Calculated properties

We ran r2SCAN+rVV10 on monolayer GeS in the SnS structure (armchair lattice constant changed by +4%, zigzag unchanged, internal coordinates relaxed from a polar input structure) (remark: not checked against measurements) and found that its VBM at Γ relative to the vacuum level above is -5.417 eV and its CBM energy at 0.74 of the distance from Γ to Y, referenced to the top-surface vacuum level is -3.351 eV.

When a freestanding (001)-oriented HfO₂ thin film 6 cation layers thick, cut from the ferroelectric orthorhombic Pca2_1 phase (polar axis along c, uptake of 2 HF per face per 26 Å² cell, face polarity as cut) is calculated with PBEsol on r2SCAN+rVV10 geometries (remark: not checked against measurements; the film left that phase as it relaxed, and what it became depends on the search), the slab energy in excess of the bulk crystal and free HF at 0 K, divided by the total area of both surfaces is -0.990 J m-2 and the ΔE vs. bulk m-phase (P21/c) and free HF at 0 K is -209.8 meV per cation.

We ran LAK on r2SCAN geometries on an O atom (bonded to 1 In and 3 Zn; 3.46 Å from the defect) at interstitial H (charge +1; as a hydroxyl; nearest metals Zn at 2.5 Å, Zn at 2.5 Å, Zn at 2.6 Å, Zn at 2.7 Å and Zn at 2.8 Å) in amorphous In-Zn oxide (In:Zn = 1:5) (remark: such values missed their lab check; a learned potential made the glass; includes a lasting rearrangement of the glass) and found that its ¹⁷O NMR quadrupolar coupling parameter C_Q is 3.94 MHz.

When substitutional Cu at the Mo site 2.3 Å below the Mo/Si-terminated (110) surface of tetragonal MoSi₂ is calculated with r2SCAN+rVV10 on rescaled rev-vdW-DF2 geometries (remark: the same calculation in rev-vdW-DF2 missed its lab check on pure metals), the reaction energy ΔE for host + Cu(s) → Cu-substituted host + Mo(s) is 3.33 eV and the ΔE_seg (this site minus the equivalent site at 4.6 Å depth) is -0.16 eV.

When the CF₃⁻ + CF₂Cl fragmentation channel in DEA to gaseous C₂F₅Cl (parent molecule: chloropentafluoroethane) is calculated with B2GP-PLYP-D3(BJ)//ωB97X-D3(BJ) (remark: not checked against measurements), the thermochemical onset at 0 K is 2.16 eV.

We ran r2SCAN-D4//ωB97X-D3(BJ) on gaseous MgH (name: magnesium monohydride) (remark: not checked against measurements) and found that its VIE is 7.10 eV, its adiabatic IE is 7.09 eV, its vertical EA is 0.64 eV, its adiabatic electron affinity (EA_a) is 0.72 eV and its anion vertical detachment energy is 0.75 eV.

When a pair of substitutional Si and P atoms on the Cu sublattice of Cu (space group Fm-3m) (108-site cell, d_pair = 2.89 Å, site-to-site distance 2.53 Å, 4 host neighbors in common) is calculated with DFT-r2SCAN (remark: this method missed its lab check on indium's pairs in Cu and Ag), the binding energy (positive for attraction) is -0.236 eV.

When YNiGa2 (space group Cmcm) (r2SCAN structure, axes a < c < b) is calculated with DFT-r2SCAN, the ballistic conductance per unit area across the (001) plane is 0.311 ×10¹⁵ S/m², the ballistic conductance per unit area across the (100) plane is 0.536 ×10¹⁵ S/m², the ballistic conductance per unit area across the (010) plane is 0.333 ×10¹⁵ S/m², the ballistic conductance per unit area across the (110) plane is 0.520 ×10¹⁵ S/m², the ballistic conductance per unit area across the (101) plane is 0.496 ×10¹⁵ S/m² and the ballistic conductance per unit area across the (011) plane is 0.359 ×10¹⁵ S/m².